Simulation summary

HSE gives epsilon-Co₃N (biaxial ε_∥ = -1.5%, (112̄0) plane) a highest spin magnetic moment among all atomic sites of 1.417 μB.
optPBE-vdW gives Fr2MoAgCl6 (Fm-3m) (on the lattice of Fr2MoAgBr6) a highest spin magnetic moment among all atomic sites of 2.486 μB.